compound	symmetry	case	method	remark	result
BaPdP	I4$_1$md	(100) face, 10.9 Å film	WC	doubtful: it includes the strain energy of another functional's geometry	E$_{surf}$ 1.0 J/m²
ScZr3Pd12	P4/mmm	Co substituting for Pd (site 4 of 5), 1 in 24	r2SCAN+rVV10	-	N(E) within ~0.4 eV of E$_F$ 0.149 states/eV per atom; spin polarisation of the electronic states near the Fermi level -45.84 %; net spin magnetisation per cell 1.315 Bohr magnetons; highest spin magnetic moment among all atomic sites 1.610 Bohr magnetons
Sn3Ge8Si	P3m1	As substituting for Ge (site 4 of 8), 1 in 24	r2SCAN+SOC	doubtful	ΔE$_{sub}$ 0.1 eV
ZrTe (zirconium monotelluride)	-	neutral Zr-on-Te antisite in a sheet, 36-atom cell	HSE12s	-	highest spin magnetic moment among all atomic sites 0.274 Bohr magnetons
ordered CuIn$_{0.5}$Al$_{0.5}$S$_{0.5}$Se$_{1.5}$	P1	neutral Cu-on-Al antisite, 40-atom cell	B3PW91	doubtful: the moment doesn't fit the electron count, so bands are partly filled on this k-mesh	calculated largest energy gap near the Fermi level 0.889 eV; calculated HOMO-LUMO energy gap ΔE$_{HL}$ 0.000 eV; net spin magnetisation per cell 0.997 Bohr magnetons; highest spin magnetic moment among all atomic sites 0.185 Bohr magnetons
TiAu$_8$	I4/mmm	Pt substitutional on Au (next to 11 Au and 1 Ti), 1 in 24	DFT-r2SCAN	-	cell parameter a 8.881 Å; unit cell dimension c 3.950 Å; mean distance between the dopant and its 12 nearest neighbours 2.911 Å; volume change per atom -0.474 %
ScTi3	P63/mmc	neutral Ti interstitial, 24-atom cell, Ti-rich	PET-MAD-S 1.6 (machine-learned potential)	-	formation energy 2.1 eV
Nb$_2$Mo$_4$IrAl	Pm	neutral vacancy on the Al sublattice, 32-atom cell	r2SCAN+SOC	-	N(E) within ~0.4 eV of E$_F$ 0.941 states/eV per atom